First-principles data

ferroelectric LiNbO3, Sc_Nb
functional: r2SCAN
remark: this charge state isn't settled
distance from the Sc atom to its nearest neighbour, O (charge +4): 1.93 Å
displacement of the Sc atom from the lattice site (charge +4): 0.47 Å
distance from the Sc atom to its nearest neighbour, O (charge +2): 1.97 Å
displacement of the Sc atom from the lattice site (charge +2): 0.28 Å
distance from the Sc atom to its nearest neighbour, O (charge +1): 1.96 Å
displacement of the Sc atom from the lattice site (charge +1): 0.57 Å

monoclinic ZrO2 in P21/c, Ni_Zr, charge +1, spin 1/2, about C1 symmetry, nucleus: O with 1 Ni at 1.85 Å and 2 Zr at 2.10 to 2.17 Å, 2.56 Å from the atom with the most spin
functional: r2SCAN on HSE06 geometries
remark: a lower, rearranged state exists; in a test radical the isotropic part was over 25% off the all-electron value
isotropic ¹⁷O hyperfine coupling a: -10.4 MHz
axial ¹⁷O hyperfine coupling b (A∥ = a + 2b): -8.93 MHz

inward diffusion of H at the Si-terminated Mo3Si(110) surface, 1.5 H atoms/nm², from its most stable site up to 2.15 Å deep to that 2.15 to 4.3 Å deep
functional: RPBE on rescaled rev-vdW-DF2 geometries
remark: not checked against measurements; not the effective barrier, as the route passes a lower minimum that would trap the atom
energy of the saddle point relative to the starting site (without zero-point energy): 0.60 eV

amorphous indium gallium oxide with an atomic In:Ga ratio of 1:5, O atom (neighbours Ga at 1.83 Å (which has 4 O), Ga at 1.84 Å (5 O), Ga at 2.02 Å (5 O)), sample 4, generated by quenching, no defect introduced, smeared by 1 eV, energy axis anchored to the peak position measured for ZnO
functional: r2SCAN with half a core hole
remark: not checked against measurements; a learned potential made the glass
peak cross-section of the O K-edge absorption (1st of 3 peaks): 0.92 Mb
peak cross-section of the O K-edge absorption (2nd of 3 peaks): 1.20 Mb
peak cross-section of the O K-edge absorption (3rd of 3 peaks): 0.51 Mb

interstitial F at the coincidence interface of tetragonal MoSi2(110) with N-terminated wurtzite AlN(000-1), 1 solute per 0.71 nm², 4:9 surface unit cell match, twist angle 0.1°, AlN strain -2.8% and -3.1%
functional: PBEsol
remark: the same calculation in r2SCAN missed its lab check; an idealized interface, with no sites tried inside the AlN; a lower, rearranged form isn't counted; a lower, rearranged form on a fracture surface isn't counted; the conductor would break within itself first; the fracture surfaces are metastable
Rice-Wang change in the work of separation per solute atom (negative if embrittling) (solute on the MoSi2 fracture surface): -1.08 eV

an extra Li atom in amorphous HfO2, charge +1, Fermi level at mid-gap, mean over cells' lowest sites
functional: r2SCAN+rVV10 on r2SCAN geometries
remark: not checked against measurements; a learned potential made the glass
solution energy (against bulk Li): -2.36 eV
solution energy (against a free Li atom): -3.98 eV

otherwise H-covered Ge(110), reaction PCl3(g) → PCl2* + Cl* (dissociative adsorption) at two bonded surface atoms (bare Ge and bare Ge), 1.36 nm² cell
functional: HSE06-D3(BJ)//r2SCAN+rVV10
remark: not checked against measurements
adsorption energy before reaction (negative if bound): -0.75 eV
reaction energy (from the separated reactants to the product): -2.50 eV

Q³ α-cristobalite SiO2(101) surface (4.9 SiOH nm⁻²), band of the rock of CH2 bonded to C and Zn (mixed with the rock of CH3 bonded to C; one mode per cell) at the reacting site after the step Hf-O-H* + ZnEt2 → Hf-O-ZnEt* + C2H6 (earlier: HfCl4 binds at O-H and loses Cl as HCl, then H2O replaces the grafted group's Cl with OH, releasing HCl (three times)), cell area 1.6 nm²
functional: rev-vdW-DF2
remark: not checked against measurements; the product may have lower forms
infrared intensity (per cell, field normal to the surface): 2.0 km/mol